{"formula": "tetragonal CoIn2", "sg": "P4/mmm, tetragonal", "xc": "r2SCAN", "mean Bader charge on cobalt atoms [e]": -0.31, "mean Bader charge on indium atoms [e]": 0.16}
{"formula": "cubic SrCaPdAu", "sg": "F-43m, cubic", "xc": "r2SCAN", "Fermi-level density of states [per eV per atom]": 0.54}